Simulation summary

Nb2GeS (Imm2), (010) surface, 3.5 Å film
functional: optB86b-vdW
WF: 4.75 eV